DFT results

transition-state theory on r2SCAN+rVV10 run on alpha-cristobalite SiO2 (101) surface, single silanol coverage 4.9 /nm², reaction O-Hf(C5H5)(NMe2)2* + NH3 → O-Hf(NH2)(NMe2)2* + CpH (co-reactant's ligand exchange; following O-H* + HfCp(NMe2)3 → O-Hf(C5H5)(NMe2)2* + HNMe2; the grafted Hf is bonded to one O of the surface), 1.63 nm² simulation cell (remark: this method missed its lab check on barriers; a barrierless path may exist; a higher saddle may lie on the way; the products lie above the transition state) finished: log₁₀ of the rate of crossing the barrier from the gas, per free site, in s⁻¹, at p = 1 Torr and T = 100 °C = -7.3, log₁₀ of the rate of crossing the barrier from the gas, per free site, in s⁻¹, at p = 1 Torr and T = 200 °C = -5.1, log₁₀ of the rate of crossing the barrier from the gas, per free site, in s⁻¹, at p = 1 Torr and T = 300 °C = -3.7, log₁₀ of the rate of crossing the barrier from the gas, per free site, in s⁻¹, at p = 1 Torr and T = 400 °C = -2.7, log k (base 10, s⁻¹) referenced to the adsorbed state, T = 100 °C = -5.8, log k (base 10, s⁻¹) referenced to the adsorbed state, T = 200 °C = -1.9
transition-state theory on ωB97M-V//r2SCAN+rVV10 with a CCSD(T) cluster correction run on β-Si3N4 (0001) surface with NH2 and NH densities of 6.0 and 6.0 nm⁻², respectively, reaction N-H* + ZnEt2 → N-ZnEt* + C2H6 (first ligand exchange), 1.50 nm² simulation cell (remark: r2SCAN+rVV10 missed its lab check on barriers) finished: log₁₀ of the rate of crossing the barrier from the gas, per free site, in s⁻¹, at p = 1 Torr and T = 100 °C = -6.9, log₁₀ of the rate of crossing the barrier from the gas, per free site, in s⁻¹, at p = 1 Torr and T = 200 °C = -5.4, log₁₀ of the rate of crossing the barrier from the gas, per free site, in s⁻¹, at p = 1 Torr and T = 300 °C = -4.3, log₁₀ of the rate of crossing the barrier from the gas, per free site, in s⁻¹, at p = 1 Torr and T = 400 °C = -3.6, log k (base 10, s⁻¹) referenced to the adsorbed state, T = 100 °C = -4.8, log k (base 10, s⁻¹) referenced to the adsorbed state, T = 200 °C = -1.1
transition-state theory on ωB97M-V//r2SCAN+rVV10 run on H-covered Si(100)-(2×1) at 1 ML (one H per dimer atom), reaction Si-H* + B2H6 → Si-B2H5* + H2 (ligand exchange on a hydrogen-ended surface), 1.18 nm² simulation cell (remark: not checked against measurements; other bonds change too) finished: log₁₀ of the rate of crossing the barrier from the gas, per free site, in s⁻¹, at p = 1 Torr and T = 100 °C = -14.2, log₁₀ of the rate of crossing the barrier from the gas, per free site, in s⁻¹, at p = 1 Torr and T = 200 °C = -10.6, log₁₀ of the rate of crossing the barrier from the gas, per free site, in s⁻¹, at p = 1 Torr and T = 300 °C = -8.2, log₁₀ of the rate of crossing the barrier from the gas, per free site, in s⁻¹, at p = 1 Torr and T = 400 °C = -6.5, log k (base 10, s⁻¹) referenced to the adsorbed state, T = 100 °C = -7.1, log k (base 10, s⁻¹) referenced to the adsorbed state, T = 200 °C = -3.0
transition-state theory on r2SCAN+rVV10 run on hydrogen-passivated germanium (110) surface outside the reaction site, reaction SiHCl3(g) → SiCl3* + H* (dissociative adsorption) at two bonded surface atoms (bare Ge and bare Ge), 1.36 nm² simulation cell (remark: this method missed its lab check on barriers) finished: log₁₀ of the rate of crossing the barrier from the gas, per free site, in s⁻¹, at p = 1 Torr and T = 300 °C = -3.6, log₁₀ of the rate of crossing the barrier from the gas, per free site, in s⁻¹, at p = 1 Torr and T = 400 °C = -2.9, log₁₀ of the rate of crossing the barrier from the gas, per free site, in s⁻¹, at p = 1 Torr and T = 500 °C = -2.4, log k (base 10, s⁻¹) referenced to the adsorbed state, T = 300 °C = 4.4, log k (base 10, s⁻¹) referenced to the adsorbed state, T = 400 °C = 5.5, log k (base 10, s⁻¹) referenced to the adsorbed state, T = 500 °C = 6.3